Simulation summary

crystal & symmetry & case & theory & remark & result \\
\hline
one vanadium atom on free-standing monolayer 1H-WS2 with one tungsten vacancy & - & - & RPBE on r2SCAN+rVV10 geometries & not checked against measurements; leaving the opening costs more & through-sheet diffusion barrier from the deepest site 6.03 eV \\
AlBr3 & P21/c, monoclinic & - & RPBE//rev-vdW-DF2 & not checked against measurements & ΔHf(298 K) from Al(s) and Br2(g, 1 bar), harmonic approximation -1.093 eV atom⁻¹ \\
Al3Sc & Pm-3m & free-standing 0.71 nm thick (111) film, 3 atomic layers, with 3.5 F atoms/nm² adsorbed in an ordered layer on the top face, 300 K, current along [1-21] & PBEsol on rescaled r2SCAN geometries & not checked against measurements & ballistic conductance normalised to width 2.70 G₀/nm; ballistic conductance per unit area 0.297 ×10¹⁵ S/m²; area-normalized ballistic conductance relative to bulk 0.523; conductivity ratio σ/σ_bulk assuming equal, constant relaxation times 0.223; G_bal/G_bal,clean along the same crystal direction 0.892 \\
amorphous Al2O3 with 7.2 OH/nm² & - & reaction O-H* + MoCl5 → O-MoCl4* + HCl at a full inhibitor layer of butanoic acid (bound by nPrCOOH + OH* → C4H7O2* + H2O; 4.5 per nm²), 10 Pa gas pressure, 1.11 nm² cell & transition-state theory on r2SCAN+rVV10 & not checked against measurements; from a constrained structure, not a true saddle; one patch of a glass that a learned potential made; the final products' energy is unknown; the slab has a lower form; with estimated vibrations & log₁₀ of the net reaction rate per surface site (s⁻¹) at 250 °C, side reactions ignored -32.7; log₁₀ of the net reaction rate per surface site (s⁻¹) at 400 °C, side reactions ignored -26.0; log₁₀ of the net reaction rate per surface site (s⁻¹) at 550 °C, side reactions ignored -21.7 \\